First-principles data

Task: estimate the DFT (PBE) result for niobium tetratelluride (NbTe4) [P4/mcc, #124].
Answer: energy of formation -0.32 eV/atom

Q: What does rSCAN give for Zn2CdS3 [Cmc21, #36] (remark: doubtful: it includes the strain energy of another functional's geometry)?
A: The energy of formation is -0.94 eV/atom.

Q: What does DFT (PBE) give for AuGaO2 [P63/mmc, #194]?
A: The energy of formation is -1.16 eV/atom.

Measurements on InP (sphalerite, F-43m) find a formation enthalpy of -22 kcal/mol (298 K).
Q: What does rVV10 give for rock-salt indium monophosphide [Fm-3m, #225]?
A: The energy of formation is 0.01 eV/atom.